First-principles data

Calculations on an interstitial H atom in wurtzite AlN in P63mc (charge -1, atom: Al with 1 H at 1.74 Å and 4 N at 1.91 to 1.98 Å, 1.7 Å from the defect) with PBEsol ΔSCF on r2SCAN geometries (remark: such values missed their lab check, which had only other elements) yield a binding-energy shift of the Al 2p photoemission peak from its position in the defect-free material of -0.70 eV.
With r2SCAN ΔSCF, we obtain for the F-vacancy pair (F_O–V_O) in sapphire (Al2O3) (charge +1, atom: Al with 4 O at 1.85 to 2.04 Å and 1 F at 1.99 Å, 1.7 Å from the defect) (remark: such values missed their lab check, which had only other elements) a binding-energy shift of the Al 2p photoemission peak from its position in the defect-free material of 0.11 eV, an initial-state Al 2p binding-energy shift with respect to the pristine crystal of 0.72 eV and a ΔE_B(Al 2p) due to final-state effects (vs. the pristine host) of -0.61 eV.